First-principles data

| crystal | space group | case | method | shortest Re–Si bond length, q = +3 [Å] | off-center displacement of Re (charge state +3) [Å] | shortest Re–Si bond length, q = +2 [Å] | off-center displacement of Re (charge state +2) [Å] | shortest Re–Si bond length, q = +1 [Å] | off-center displacement of Re (charge state +1) [Å] |
|---|---|---|---|---|---|---|---|---|---|
| 3C-silicon carbide | #216 | Re substitutional on C | DD-RSH-CAM | 2.26 | 0.96 | 2.23 | 0.94 | 2.21 | 0.99 |